Crystal; Space group; Case; Method; Remark; Segregation energy to the dislocation with EF at VBM + 0.23 eV, sign chosen so that positive means attraction [eV]; Segregation energy to the dislocation with EF at VBM + 0.73 eV, sign chosen so that positive means attraction [eV]
Si; Fd3̄m; As substituting for Si at an undissociated 60° dislocation, Burgers vector 1/2⟨110⟩, line along ⟨110⟩, glide plane (111), core structure: glide set, with a 5/7 ring and its core atoms paired along the line, one defect per 15.4 Å of line; HSE06 on r²SCAN geometries; the same calculation in r2SCAN missed its lab check; 0.27; 0.27